DFT results

monoclinic benzene (C₆H₆) (pressurized to 4 GPa) was studied in DSH, where its calculated bandgap equals 6.21 eV.
AgAuGa₂Se₄ [I4̄] (uniaxial strain ∥ [100]: +0.75%) was studied in r2SCANh, where its calculated bandgap equals 0.76 eV.
Within HSE06 hybrid DFT, Mo10B4AsP [I422] (+1% uniaxial strain along [100]) is found to have a calculated bandgap of 0.00 eV.
Within AM05, hafnium orthosilicate [F4̄3m] (uniaxial strain ∥ [110]: -2.4%) is found to have a calculated bandgap of 5.33 eV. In experiments on unstrained HfSiO4 (amorphous), the band gap is 6.0 eV.
Within HSE06 hybrid DFT, TiCuAl₂ [P4/mmm] is found to have a calculated bandgap of 0.00 eV.
Li₂MgCdSb₂ [P4̄m2] (at the lattice parameters of Li₂MgCdBi₂) was studied in rMGGAC, where its calculated bandgap equals 1.83 eV.
Within HSE06+D3(BJ), titanium triselenide [Cmcm] (+2.4% (010) biaxial strain, out-of-plane dimension fixed) is found to have a calculated bandgap of 0.55 eV.
Within HSE06 hybrid DFT, WCo2Ni [P4/mmm] (+2.4% uniaxial strain along [001]) is found to have a calculated bandgap of 0.00 eV.